Calculated properties

Within PBEsol+D3, Na2HgO2 (space group No. 139) (-1.5% uniaxial strain along [100], other dimensions held) is found to have a theoretical band gap of 1.54 eV.
Within r2SCAN meta-GGA, Mg3Cu4Al (space group No. 123) (on the lattice of Mg3Rh4Al) is found to have a resistivity from phonons at 300 K (in the basal plane) of 4.978 μΩ cm, a resistivity from phonons at 300 K (along c) of 6.172 μΩ cm, an electron-phonon coupling constant λ of 0.270 and an electrons' mean free path at 300 K of 20.11 nm.
Within rVV10, zirconium monotelluride (space group No. 129) (-1.2% biaxial strain in the (001) plane) is found to have an energy relative to the unstrained cell of 4.460 meV/atom and a mean in-plane stress, positive in tension of -2.193 GPa.
Within rev-vdW-DF2, RbScO2 (space group P63/mmc) (at 6 GPa) (remark: without LO-TO splitting) is found to have a top optical phonon of 609 cm⁻¹.
Within r2SCAN+rVV10, MgScCu (space group No. 189) is found to have a density of states within about 0.2 eV of the Fermi level of 0.841 states/eV per atom.
Within LDA (VWN), Mn2CoSn3 (space group No. 65) (remark: doubtful: the result may owe much to the strain of another method's geometry) is found to have a net moment of 0.89 μB per atom.
Within rVV10, InSbS3 (space group No. 12) (-0.5% biaxial strain in the (100) plane) (remark: without LO-TO splitting) is found to have a top optical phonon of 299 cm⁻¹.
Within DFT (PBEsol), TiGaN2 (space group No. 160) is found to have an energy of formation of -0.98 eV per atom.